Simulation summary

Nb₅In₂(100) surface in C2/m, 9.9 Å thin film / DFT-PBEsol / surface energy 2.08 J/m2